DFT results

[rev-vdW-DF2] a parallel bilayer of MgCl2 on HfS2 in AbC BcA stacking, sites lettered from the bottom, anions in capitals, strained to a common lattice (remark: not checked against measurements): valence band edge referenced to the upper vacuum level = -6.461 eV, CB edge position vs. top vacuum level = -5.267 eV
[rev-vdW-DF2] HfSSe(Se-Hf-S)/GaSe in AbbA CaB stacking, HfSSe on top and its atoms listed from the bottom, stacking order: bottom → top, anions: uppercase, in-plane lattices: strained to match (remark: not checked against measurements): valence band edge referenced to the upper vacuum level = -5.848 eV, CB edge position vs. top vacuum level = -5.134 eV
[r²SCAN+rVV10] a parallel bilayer of WSi2N4 in AbBcBbA BcCaCcB stacking, under a vertical pressure of 4 GPa, sites lettered from the bottom, anions in capitals (remark: not checked against measurements): E_VBM(Γ) − E_vac (top side) = -4.869 eV, projected weight of the highest-energy valence band state on layer 1 from the bottom = 95 %, projected weight of the highest-energy valence band state on layer 2 from the bottom = 5 %, vacuum-aligned CBM at K (top-side vacuum reference) = -2.927 eV, fraction of the CBM state localized on layer 1 from the bottom = 0.00 %, fraction of the CBM state localized on layer 2 from the bottom = 100 %
[HSE06 on r²SCAN+rVV10 geometries] a bilayer of ZrSSe (Se-Zr-S from the bottom) on ZrSe2 in AbC BaC stacking, sites lettered from the bottom, anions in capitals, strained to a common lattice (remark: not checked against measurements): E_VBM(Γ) − E_vac (top side) = -6.091 eV, projected weight of the highest-energy valence band state on layer 1 from the bottom = 99 %, projected weight of the highest-energy valence band state on layer 2 from the bottom = 1 %, M-valley conduction band edge Ec relative to the vacuum level on the upper side = -5.014 eV, fraction of the CBM state localized on layer 1 from the bottom = 98 %, fraction of the CBM state localized on layer 2 from the bottom = 2 %
[optB86b-vdW] monolayer PtSSe on monolayer PtSe2, S-Pt-Se from the bottom, in AbC AbC stacking, stacking order: bottom → top, anions: uppercase, in-plane lattices: strained to match (remark: not checked against measurements): valence band edge referenced to the upper vacuum level = -4.783 eV, CB edge position vs. top vacuum level = -4.461 eV
[r²SCAN+rVV10] bilayer of GaSe-type GaInS2 (S-Ga-In-S from the bottom) on SnS2 in AbC AbbA stacking, stacking order: bottom → top, anions: uppercase, in-plane lattices: strained to match (remark: not checked against measurements): E_VBM − E_vac (top-side vacuum, k at 0.28 of Γ→K) = -6.800 eV, projected weight of the highest-energy valence band state on layer 1 from the bottom = 8 %, projected weight of the highest-energy valence band state on layer 2 from the bottom = 92 %, M-valley conduction band edge Ec relative to the vacuum level on the upper side = -5.614 eV, fraction of the CBM state localized on layer 1 from the bottom = 98 %, fraction of the CBM state localized on layer 2 from the bottom = 2 %
[r²SCAN] SnS-type single-layer SnSiSeTe (top sublayer Si + Te, bottom sublayer Sn + Se), relaxed from a polar initial structure (remark: not checked against measurements; another form is lower than the polar one): valence band edge referenced to the upper vacuum level = -4.514 eV, CB edge position vs. top vacuum level = -3.835 eV
[rev-vdW-DF2 with spin-orbit coupling] bilayer of GaSe-type Ga2SeTe (Se-Ga-Ga-Te from the bottom) on SnSe2 in AbC BaaB stacking, stacking order: bottom → top, anions: uppercase, in-plane lattices: strained to match (remark: not checked against measurements; rough, as the gap is nearly or fully closed): E_VBM(Γ) − E_vac (top side) = -4.791 eV, projected weight of the highest-energy valence band state on layer 1 from the bottom = 0.00 %, projected weight of the highest-energy valence band state on layer 2 from the bottom = 100 %, M-valley conduction band edge Ec relative to the vacuum level on the upper side = -4.968 eV, fraction of the CBM state localized on layer 1 from the bottom = 98 %, fraction of the CBM state localized on layer 2 from the bottom = 2 %
[rev-vdW-DF2] AbC AcB-stacked antiparallel bilayer CdCl2, anion positions in capital letters, lowest atomic plane first (remark: not checked against measurements): valence band edge referenced to the upper vacuum level = -8.105 eV, CB edge position vs. top vacuum level = -4.476 eV
[HSE06 on r²SCAN+rVV10 geometries] a bilayer of GaSe-type Ga2SeTe (Te-Ga-Ga-Se from the bottom) on GaSe-type Ga2SeTe (Se-Ga-Ga-Te from the bottom) in AbbA CbbC stacking, sites lettered from the bottom, anions in capitals (remark: not checked against measurements): E_VBM − E_vac (top-side vacuum, k at 0.19 of Γ→K) = -5.845 eV, projected weight of the highest-energy valence band state on layer 1 from the bottom = 50 %, projected weight of the highest-energy valence band state on layer 2 from the bottom = 50 %, conduction band minimum at Γ relative to the top vacuum level = -3.962 eV, fraction of the CBM state localized on layer 1 from the bottom = 50 %, fraction of the CBM state localized on layer 2 from the bottom = 50 %
[LDA] bilayer of boron phosphide on WSSe (Se-W-S from the bottom) in AbA Cb stacking, stacking order: bottom → top, anions: uppercase, in-plane lattices: strained to match (remark: not checked against measurements): valence band edge referenced to the upper vacuum level = -5.376 eV, CB edge position vs. top vacuum level = -4.562 eV
[rev-vdW-DF2 with spin-orbit coupling] bilayer of GaSe-type In2SSe (S-In-In-Se from the bottom) in AbbA CbbC stacking, anion positions in capital letters, lowest atomic plane first (remark: not checked against measurements): E_VBM − E_vac (top-side vacuum, k at 0.19 of Γ→K) = -5.809 eV, projected weight of the highest-energy valence band state on layer 1 from the bottom = 61 %, projected weight of the highest-energy valence band state on layer 2 from the bottom = 39 %, conduction band minimum at Γ relative to the top vacuum level = -4.787 eV, fraction of the CBM state localized on layer 1 from the bottom = 35 %, fraction of the CBM state localized on layer 2 from the bottom = 65 %
[rev-vdW-DF2] monolayer boron phosphide on a polar monolayer of α-In2Se3-type Ga2Se3, 2×2 on √3×√3 cells, rotated by 30°, the polar layer strained to fit, the polar layer's dipole towards boron phosphide, which lies on its fourfold side (remark: not checked against measurements): valence band edge referenced to the upper vacuum level = -4.708 eV, CB edge position vs. top vacuum level = -4.418 eV
[optB86b-vdW] a bilayer of α-In2Se3-type Al2Te3 (fourfold side down) in AbBcA CaAbC stacking, sites lettered from the bottom, anions in capitals (remark: not checked against measurements; rough, as the gap is nearly or fully closed): valence band edge referenced to the upper vacuum level = -5.670 eV, CB edge position vs. top vacuum level = -5.650 eV